{"formula": "reaction Ru(C6H6)(tmm)* → Ru(cyclo[CCHCHCHCHCH])(tmm)* + H* on Ru(0001) precovered with 7.5 CO per nm²", "case": "1.59 nm² cell, tmm: trimethylenemethane", "xc": "harmonic transition-state theory on optB88-vdW//rev-vdW-DF2", "remark": "the same calculation in rev-vdW-DF2 missed its lab check on clean surfaces' barriers; may be too fast, as any rise to the separated fragments isn't counted", "decadic logarithm of the forward rate coefficient in s⁻¹ at 200 °C": 5.0, "decadic logarithm of the forward rate coefficient in s⁻¹ at 300 °C": 6.4, "decadic logarithm of the forward rate coefficient in s⁻¹ at 400 °C": 7.4}
{"formula": "the reaction Ir(cod)(Cp)* → Ir(cod)* + (Cp)* on Ir(211)", "case": "cod: 1,5-cyclooctadiene", "xc": "harmonic transition-state theory on RPBE//rev-vdW-DF2", "remark": "an adsorbate's ring lies on the surface, and has nearly left its metal; the path may rise further; only an estimate, as no saddle converged", "decadic logarithm of the forward rate coefficient in s⁻¹ at 200 °C": -0.1, "decadic logarithm of the forward rate coefficient in s⁻¹ at 300 °C": 2.1, "decadic logarithm of the forward rate coefficient in s⁻¹ at 400 °C": 3.7}
{"formula": "reaction Rh(CH2CHCHCH2)(Cp)* → Rh(CH2CHCHCH2)* + (Cp)* on Rh(211) precovered with 1.7 (Cp) per nm²", "case": "surface cell area 1.78 nm²", "xc": "harmonic transition-state theory on r²SCAN+rVV10//rev-vdW-DF2", "remark": "the same calculation in rev-vdW-DF2 missed its lab check on clean surfaces' barriers; the layer rearranges into a higher form than its reference, and a lower one may exist; the search may have missed a lower arrangement of the layer; the slab's lower magnetic state isn't used; may be too fast, as any rise to the separated fragments isn't counted", "decadic logarithm of the forward rate coefficient in s⁻¹ at 200 °C": 11.0, "decadic logarithm of the forward rate coefficient in s⁻¹ at 300 °C": 11.4, "decadic logarithm of the forward rate coefficient in s⁻¹ at 400 °C": 11.7, "log10 of the reactive uptake coefficient at 300 °C, excluding site blocking by the layer": 0.0}
{"formula": "the reaction Al(CH3CH(CH2)CH3)3Br* → Al(CH3CH(CH2)CH3)3* + Br* on Al-terminated D023-ZrAl3(110)", "xc": "harmonic transition-state theory on r²SCAN+rVV10//rev-vdW-DF2", "remark": "the same calculation in rev-vdW-DF2 missed its lab check on barriers; no saddle was found on the path; a reactant or product has no intact minimum", "decadic logarithm of the forward rate coefficient in s⁻¹ at 200 °C": 11.2, "decadic logarithm of the forward rate coefficient in s⁻¹ at 300 °C": 11.8, "decadic logarithm of the forward rate coefficient in s⁻¹ at 400 °C": 12.3}
{"formula": "surface reaction CH2NC(CH3)NCH_ads → CHNC(CH3)NCH_ads + H_ads on RuAl(110), Al/Ru termination", "xc": "harmonic transition-state theory on rev-vdW-DF2", "remark": "this method missed its lab check on barriers", "decadic logarithm of the forward rate coefficient in s⁻¹ at 200 °C": 12.2, "decadic logarithm of the forward rate coefficient in s⁻¹ at 300 °C": 12.4, "decadic logarithm of the forward rate coefficient in s⁻¹ at 400 °C": 12.6, "log10 kb (s⁻¹ per site, unit coverages) at 300 °C": 8.3}